Computed values

- In monomer at a close-packed step on Nb(110): transition-state theory on r2SCAN+rVV10 with PBEsol's prefactor (remark: this method missed its lab check on barriers; the program warned about an electronic state; the slab's magnetism may be an artefact; the prefactor is assumed, and may be tenfold off) step-edge exchange rate per path for adatom descent at 25 °C 3000 s⁻¹, step-edge exchange rate per path for adatom descent at 100 °C 160000 s⁻¹, step-edge exchange rate per path for adatom descent at 250 °C 1.5e+07 s⁻¹, step-edge exchange rate per path for adatom descent at 400 °C 1.8e+08 s⁻¹
- single niobium adatom at the B-type step edge, with its triangular microfacet, on copper (111): transition-state theory on RPBE with r2SCAN+rVV10's prefactor (remark: the same calculation in r2SCAN+rVV10 missed its lab check on barriers; the adatom is metastable, as it's lower once it enters or rearranges the surface; functionals disagree on its spin; the prefactor is assumed, and may be tenfold off; only a scale, as the barrier is under 3 kT) step-edge exchange rate per path for adatom descent at 25 °C 1e+12 s⁻¹, step-edge exchange rate per path for adatom descent at 100 °C 1.1e+12 s⁻¹, step-edge exchange rate per path for adatom descent at 250 °C 1.1e+12 s⁻¹, step-edge exchange rate per path for adatom descent at 400 °C 1.2e+12 s⁻¹
- Ir/Ir(111), single adatom at an A-type step with alternating Ir and In edge atoms: transition-state theory on r2SCAN+rVV10 (remark: this method missed its lab check on barriers; the adatom is metastable, as it's lower once it enters or rearranges the surface; the added element's arrangement is assumed; the prefactor is assumed, and may be tenfold off) step-edge exchange rate per path for adatom descent at 25 °C 5.3e+09 s⁻¹, step-edge exchange rate per path for adatom descent at 100 °C 1.8e+10 s⁻¹, step-edge exchange rate per path for adatom descent at 250 °C 7.5e+10 s⁻¹
- W monomer at a close-packed step on Rh(100): transition-state theory on PBEsol (remark: the same calculation in r2SCAN+rVV10 missed its lab check on barriers; the adatom is metastable, as it's lower once it enters or rearranges the surface; the prefactor is assumed, and may be tenfold off) step-edge exchange rate per path for adatom descent at 25 °C 6100 s⁻¹, step-edge exchange rate per path for adatom descent at 100 °C 320000 s⁻¹, step-edge exchange rate per path for adatom descent at 250 °C 3e+07 s⁻¹, step-edge exchange rate per path for adatom descent at 400 °C 3.7e+08 s⁻¹
- single Cu adatom at a type-A step edge (square microfacet) of Zn(0001): transition-state theory on RPBE with r2SCAN+rVV10's prefactor (remark: the same calculation in r2SCAN+rVV10 missed its lab check on barriers; the adatom is metastable, as it's lower once it enters or rearranges the surface; only a scale, as the barrier is under 3 kT) step-edge exchange rate per path for adatom descent at 25 °C 1.2e+12 s⁻¹, step-edge exchange rate per path for adatom descent at 100 °C 1.3e+12 s⁻¹, step-edge exchange rate per path for adatom descent at 250 °C 1.5e+12 s⁻¹, step-edge exchange rate per path for adatom descent at 400 °C 1.6e+12 s⁻¹
- single Sn adatom at a type-A step edge (square microfacet) of Pd(111): transition-state theory on PBEsol (remark: the same calculation in r2SCAN+rVV10 missed its lab check on barriers; the prefactor is assumed, and may be tenfold off) step-edge exchange rate per path for adatom descent at 25 °C 9.9e+06 s⁻¹, step-edge exchange rate per path for adatom descent at 100 °C 1.1e+08 s⁻¹, step-edge exchange rate per path for adatom descent at 250 °C 1.8e+09 s⁻¹, step-edge exchange rate per path for adatom descent at 400 °C 8.4e+09 s⁻¹
- a single Cu adatom at a close-packed step of Au(100): transition-state theory on PBEsol with r2SCAN+rVV10's prefactor (remark: the same calculation in r2SCAN+rVV10 missed its lab check on barriers; the prefactor is assumed, and may be tenfold off) step-edge exchange rate per path for adatom descent at 25 °C 6200 s⁻¹, step-edge exchange rate per path for adatom descent at 100 °C 370000 s⁻¹, step-edge exchange rate per path for adatom descent at 250 °C 3.9e+07 s⁻¹, step-edge exchange rate per path for adatom descent at 400 °C 5.2e+08 s⁻¹